Zr2ZnGa [P4/mmm] by r²SCAN → density ρ 7.13 g/cm3
BaAgZnSn2 [I-4m2] by r²SCAN → density ρ 6.87 g/cm3
Sr2PtZn3Sn4 [P-4m2] by r²SCAN → density ρ 7.20 g/cm3
CeAu4Zn2 [I4/mmm] by r²SCAN → density ρ 13.4 g/cm3
BiSc6O12 [R-3] by r²SCAN → density ρ 4.98 g/cm3
ZnGa11 [P6/mmm] by r²SCAN → density ρ 6.45 g/cm3
C4H9NOS2 [P-1] by r2SCAN+rVV10 → density ρ 1.53 g/cm3
tetragonal SrCrO3 by r2SCAN+U (remark: elastically unstable) → density ρ 5.59 g/cm3